First-principles data

r2SCAN predicts that dicesium tetramolybdate [P1̄] has a nearest neighbours (Mo–O) of 1.69 Å and a nearest neighbours (Cs–O) of 3.01 Å.

r2SCAN predicts that Y2Ni17 [P63/mmc] has a states at the Fermi level per eV per atom of its element (Y 4d) of 0.22 and a states at the Fermi level per eV per atom of its element (Ni 3d) of 0.98.

r2SCAN+U gives MnPa₂MoO₈ [I4̄m2] an effective density of valence states at 300 K of 3.1e+19 per cm³, a distance to the next valence band of its spin of 0.36 eV and a distance to the valence top of the other spin of 0.79 eV.

r2SCAN predicts that LaAgSi₂ [Cmcm] has an electrons per atom (filled shells, La 5d) of 2.3, a band centre from the Fermi level (filled shells, La 5d) of -2.65 eV, an electrons per atom (filled shells, La 4f) of 0.2, a band centre from the Fermi level (filled shells, La 4f) of -1.87 eV, an electrons per atom (filled shells, Ag 4d) of 9.7 and a band centre from the Fermi level (filled shells, Ag 4d) of -5.62 eV.

r2SCAN+rVV10 predicts that C14H24Br3CoN4 [P-1] has a shear modulus of 8.4 GPa, a Young's modulus of 21.5 GPa, a Poisson ratio of 0.28, a density of 2.11 g/cm³, a hydrostatic bulk modulus of 13.9 GPa and a universal anisotropy index of 2.3.

r2SCAN gives Pd₆Ge₂As [P6̄2m] an energy of formation of -0.5 eV/atom.

HSE06 gives NaH₂AsO₄·H₂O [P2₁/m] a calculated least direct gap of 6.17 eV and a calculated band gap with spin-orbit coupling of 6.12 eV.

r2SCAN gives TiSn₂ [I4/mcm] a field gradient Vzz (Ti) of -4.90 ×10²¹ V/m², a field gradient's asymmetry (Ti) of 0.00, a quadrupole coupling size (Ti) of 29.2 MHz, a highest NQR line (Ti) of 6.27 MHz, a field gradient Vzz (Sn) of 30.1 ×10²¹ V/m² and a field gradient's asymmetry (Sn) of 0.96.

r2SCAN gives La₂Co₂Al₂C [C2/m] an electrons per atom (filled shells, La 5d) of 2.2, a band centre from the Fermi level (filled shells, La 5d) of -2.37 eV, an electrons per atom (filled shells, La 4f) of 0.2, a band centre from the Fermi level (filled shells, La 4f) of -1.90 eV, an electrons per atom (filled shells, Co 3d) of 7.8 and a band centre from the Fermi level (filled shells, Co 3d) of -2.23 eV.

r2SCAN gives TiFeZn [I4mm] a mean spins within spheres (Fe) of 2.33 μB.

r2SCAN+rVV10 gives Rb2MoO2S2 [C2/c] a gap slope with pressure of -116 meV/GPa, a calculated gap slope with log volume of 2.15 eV, a calculated least direct gap slope with log volume of 1.07 eV and a hydrostatic bulk modulus of 18.6 GPa.

r2SCAN+rVV10 predicts that PbGd₂I₂ [P3̄m1] has a sizes of spin moments (with spin-orbit coupling, Gd) of 7.08 μB.